Computed values

Formula & Symmetry & Case & Theory & Remark & Result \\
\hline
the gas-phase ligand exchange WF6 + SiH2Cl2 → WHF5 + SiHCl2F & - & - & ωB97M-V//ωB97X-D3(BJ) & not checked against measurements & ΔH$_r$(T = 298 K) 24.6 kJ/mol; ΔG$_r$ at 1 bar and 100 °C 9.5 kJ/mol; ΔG$_r$ at 1 bar and 200 °C 5.9 kJ/mol; ΔG$_r$ at 1 bar and 300 °C 2.4 kJ/mol; ΔG$_r$ at 1 bar and 400 °C -1.1 kJ/mol \\
Ti$_3$SiC$_2$ & P6$_3$/mmc & Co$_{Ti}$, energetically preferred site among the inequivalent ones & optB86b-vdW on r²SCAN geometries & not checked against measurements & dissolution energy of Co with elemental bulk Co and Ti as reference states 2.67 eV \\
gas-phase ion-pair formation e⁻ + FeCpCl(CO) → FeCl(CO)⁺ + Cp⁻ + e⁻ & - & - & B2GP-PLYP-D3(BJ)//ωB97X-D3(BJ) & not checked against measurements; a ground state's spin is unsure & 0 K thermochemical limit for the reaction 8.79 eV \\
Cu & Fm-3m & Mg-N pair (Mg on Cu's site and interstitial N), 108-site supercell, 3.05 Å apart, sharing 3 host neighbours, N beside 6 Cu & DFT-r2SCAN & - & shortest nitrogen-copper distance 1.91 Å \\
one O atom filling a single Mo vacancy 5.0 Å beneath the Si-terminated (112) facet of tetragonal-phase MoSi$_2$ & - & structural relaxation displaces oxygen from the site & r²SCAN+rVV10 on rescaled rev-vdW-DF2 geometries & the same calculation in rev-vdW-DF2 missed its lab check on pure metals & energy to replace one molybdenum atom with oxygen, using gaseous H$_2$O minus H$_2$ as the source and solid molybdenum as the sink 4.04 eV \\
pristine Ru(0001) & - & reaction MoO2Cl2 → MoOCl2* + O* at a full inhibitor layer of 3-hexyne (bound by hexyne → C6H9* + ½ H2; 3.2 per nm²), less one molecule per cell,, slab cell with a surface area of 1.57 nm² & optB88-vdW//r²SCAN+rVV10 & not checked against measurements & reaction energy to the adsorbed products, relative to the separated reactants -1.05 eV \\
freestanding (110)-oriented monoclinic ZrO$_2$ (P21/c) thin film with a thickness of 8 cation layers & - & under -1.5% biaxial strain, clean surfaces & r²SCAN+rVV10 & not checked against measurements & cation interlayer distance d_1,2, counted from the surface and averaged over the two sides of the slab 1.317 Å; cation interlayer distance d_2,3, counted from the surface and averaged over the two sides of the slab 2.272 Å; cation interlayer distance d_3,4, counted from the surface and averaged over the two sides of the slab 1.480 Å; cation interlayer distance d_4,5, counted from the surface and averaged over the two sides of the slab 2.180 Å \\
intermediate in the aqueous oxidation of the Ge-Ge bond of GeH2F-GeH3 (a cluster model of germanium) by HO2⁻ & - & 3 further explicit waters, etchant at 1 mol/L, multistep oxidation; at this point: adduct & ωB97M-V/SMD//B3LYP-D4 & - & bond order (Wiberg) of the Ge–Ge linkage to the departing fragment 0.96; IAO atomic charge at the Ge centre 0.71 e; IAO partial charge of the leaving germanium atom 0.23 e; WBI of the newly formed Ge–O bond 0.45 \\